CdSnTe3 [R3m], point defect Sb_Sn, 14.3% Sb doping / DFT (r2SCAN) / electronic DOS in a window of about ±0.4 eV centered on the Fermi energy 0.513 states/eV per atom
RuCoPtNi [P4mm] / DFT-PBE / electronic DOS in a window of about ±0.4 eV centered on the Fermi energy 1.304 states/eV per atom / DOS spin polarization near EF -13.60 % / maximum spin magnetic moment on a single atom 1.147 μB
Ta8C5 [R-3m], neutral point defect V_Ta (3-fold site), 26-atom simulation cell / DFT (r2SCAN) / electronic DOS in a window of about ±0.4 eV centered on the Fermi energy 0.405 states/eV per atom
Pd3Hg [P6_3/mmc] / DFT-PBEsol (remark: doubtful) / electronic DOS in a window of about ±0.4 eV centered on the Fermi energy 0.785 states/eV per atom
ordered Sn0.2Ge0.8 [Cm], point defect As_Sn (site 2 of 2), 1 in every 6 substituted / DFT-PBEsol / electronic DOS in a window of about ±0.4 eV centered on the Fermi energy 0.136 states/eV per atom
Cu15Al4 [P4/mmm] / DFT (LDA) / electronic DOS in a window of about ±0.4 eV centered on the Fermi energy 0.294 states/eV per atom
AuCu3-type YIn3 [Pm-3m], neutral Y vacancy, 32-atom cell / DFT-PBE / electronic DOS in a window of about ±0.4 eV centered on the Fermi energy 0.484 states/eV per atom
orthorhombic PtSi [Pnma], point defect Au_Pt, 1 in every 16 substituted / DFT (r2SCAN) / electronic DOS in a window of about ±0.4 eV centered on the Fermi energy 0.243 states/eV per atom
Pt4Ag4MgPb3 [Pmm2] / DFT (LDA) / electronic DOS in a window of about ±0.4 eV centered on the Fermi energy 0.492 states/eV per atom
MnFeRh2 [Fm-3m] / DFT-PBEsol (remark: doubtful) / electronic DOS in a window of about ±0.4 eV centered on the Fermi energy 0.978 states/eV per atom / maximum spin magnetic moment on a single atom 3.546 μB / enthalpy of mixing ΔH_mix from the Pm-3m end members FeRh and MnRh 15.72 meV/atom
CV2 [P-3m1], neutral point defect Vac_V, 27-atom simulation cell / WC / electronic DOS in a window of about ±0.4 eV centered on the Fermi energy 0.668 states/eV per atom
NbMoS2Se2 [P-6m2], point defect Fe_Mo, 1 in every 4 substituted / DFT (LDA) / electronic DOS in a window of about ±0.4 eV centered on the Fermi energy 0.509 states/eV per atom / DOS spin polarization near EF 14.05 % / net spin magnetisation per cell 1.165 μB / maximum spin magnetic moment on a single atom 1.120 μB
Cu / WC / electronic DOS in a window of about ±0.4 eV centered on the Fermi energy 0.328 states/eV per atom / Drude plasma energy ħω_p averaged over directions 8.874 eV / ρ0λ averaged over transport directions 6.751 10⁻¹⁶ Ω m²; vs experimental value: plasma energy 8.7 eV (Drude fit with constant interband permittivity)
AgTeSe2 [I4/mmm] / DFT (r2SCAN) / electronic DOS in a window of about ±0.4 eV centered on the Fermi energy 0.435 states/eV per atom
ordered TaW0.5Mo0.5Se4 [Pmm2], neutral point defect V_Ta (site 2 of 2), 24-atom simulation cell / vdW-DF-C09 (remark: doubtful: the average over energy may be far from the value at the Fermi level itself, and can even change the other way) / electronic DOS in a window of about ±0.4 eV centered on the Fermi energy 0.579 states/eV per atom
Ge7C [P3m1], point defect Si_Ge (site 5 of 7), 1 in every 28 substituted / GFN1-xTB (tight binding) (remark: doubtful: the cells may differ in a second way, such as a distortion that only some of them made, so their differences needn't come from the stated change) / electronic DOS in a window of about ±0.4 eV centered on the Fermi energy 0.228 states/eV per atom